bare, unpassivated (001) surface of the C54 polymorph of TiSi₂, surface Ti atom (bonded to 8 Si, and to Cl and Mo of the adsorbate; level with the adsorbate-free surface's top heavy atom) beside intact adsorbed MoO2Cl2, coverage 0.64 per nm² by RPBE ΔSCF on r²SCAN+rVV10 geometries (remark: its lab check passed, but had no case like this; the thin slab distorts; the surface is metastable, as it has a lower form; partly dissociated, with a bond stretched by over 18%; at best metastable, as a reacted form is lower) => Ti 2p3/2 binding energy shift relative to the substrate peak 0.58 eV
bare TiN(100) surface, surface Ti atom (bonded to 5 N, and to N of the adsorbate; 0.2 Å above the adsorbate-free surface's top heavy atom) beside intact adsorbed NO, coverage 0.86 per nm² by PBEsol ΔSCF on r²SCAN+rVV10 geometries (remark: its lab check passed, but had no case like this) => Ti 2p3/2 binding energy shift relative to the substrate peak -0.17 eV